DFT results

Ta-Rh compound Ta5Rh (P4/mmm)
functional: SCAN+rVV10
atomic volume: 16.8 Å^3/atom

Lu2S3 (R-3)
functional: r²SCAN+rVV10
atomic volume: 24.2 Å^3/atom

AlB4N5 (I-4m2), under biaxial strain of -0.75% in the (001) plane
functional: PET-OMAD-S (machine-learned potential)
atomic volume: 6.6 Å^3/atom

Sr3As2 (strontium arsenide) (P-3m1)
functional: r²SCAN0
remark: doubtful: it relaxed to a cell whose proportions differ from the given one's by over 8%
atomic volume: 33.5 Å^3/atom

AgHBrI (Pm)
functional: DFT (PBEsol)
atomic volume: 26.5 Å^3/atom

V-Al compound V2Al3 (C2/m)
functional: r2SCAN meta-GGA
atomic volume: 14.3 Å^3/atom

Ca2Au2AsP (Cm)
functional: DFT (PBEsol)
atomic volume: 21.4 Å^3/atom

Pb3Si2 (lead silicide) (R-3m)
functional: HSE06 hybrid DFT
atomic volume: 31.9 Å^3/atom